Mn2AlGe (#107) by HSEsol → calculated energy gap 0.0 eV
La8Se3O (#8) by r2SCAN → formation energy from the elements -1.4 eV per atom
MgScCuP2 (P3m1) by PET-MAD-S 1.6 (machine-learned potential) → softest optical mode frequency at q = 0 (negative if unstable) 88.16 cm^-1
AlBAsSb (#25), -1% biaxial strain parallel to (001) by PET-MAD-S 1.6 (machine-learned potential) → atomic volume 20 Å^3/atom
LuSbSe (I4/mmm) by optB88-vdW → atomic volume 25 Å^3/atom
Al7GaC2O8 (#8) by r2SCAN → direction-averaged optical dielectric constant 3.213, zero-frequency electronic refractive index (directional average) 1.792
CdY2SiO6 (R-3) by SevenNet-l3i5 (machine-learned potential) → Hill-averaged shear modulus GH 48.00 GPa, modulus of elasticity (Hill average) 128.1 GPa, C11 254.3 GPa, C12 128.6 GPa, C13 54.70 GPa, C33 202.4 GPa
LaRh2B2C (#139) by MACE-MPA-0 (machine-learned potential) (remark: without LO-TO splitting) → highest phonon wavenumber at q = 0 (without LO–TO splitting) 1206 cm^-1
chalcopyrite silver aluminium selenide by LDA → formation energy from the elements -0.6 eV per atom
FrKBr2 (#166) by PBEsol → static k value 6
BaAuIn5 (#123) by SG4 → formation energy from the elements -0.3 eV per atom
Ba8SiGe3O16 (#6) by HSE06 → calculated energy gap 5.9 eV
GaBP2 (#115), +1.6% strain applied along the [100] axis by PBEsol on HSE06 bands with spin–orbit coupling (remark: doubtful) → electron mobility along the stress direction at room temperature 820.9 cm2/V·s, Tr(μh)/3 at room temperature 776.0 cm2/V·s, hole mobility along the stress direction at room temperature 133.2 cm2/V·s, 300 K mobility of holes averaged over directions perpendicular to the stress 1097 cm2/V·s
InAl3P2As2 (#115), under uniaxial strain of +2% in the [110] direction, other dimensions fixed by PBEsol → calculated lowest direct bandgap 1.206 eV
KLaHgBr6 (#149), external pressure of 1 GPa by r2SCAN → calculated lowest direct bandgap 2.716 eV
TaRu2 (#194) by optPBE-vdW → DOS within ~0.2 eV of EF 0.957 states/eV per atom
RbZnSb (P63/mmc) by HSE06 → atomic volume 34 Å^3/atom
MgAu2S4 (#88) by PBEsol0 → atomic volume 19 Å^3/atom
LiTiRhPb (F-43m) by LDA → Hill-averaged shear modulus GH 50.94 GPa, modulus of elasticity (Hill average) 136.4 GPa, C11 183.6 GPa, C12 119.2 GPa, C44 69.30 GPa
LaZn (#221), at the lattice parameters of LuZn by PET-OMAD-S (machine-learned potential) (remark: without LO-TO splitting) → highest phonon wavenumber at q = 0 (without LO–TO splitting) 175 cm^-1
Ba2CuAu (R3m) by MS1 → atomic volume 38 Å^3/atom
TiWNiAl (#216) by PBEsol (remark: without LO-TO splitting) → highest phonon wavenumber at q = 0 (without LO–TO splitting) 317 cm^-1
BaCd2 (Fd-3m) by PBEsol → atomic volume 29 Å^3/atom
ordered Mg0.25Zn0.75S (#215) by r2SCAN+D4 (remark: without LO-TO splitting) → highest phonon wavenumber at q = 0 (without LO–TO splitting) 371 cm^-1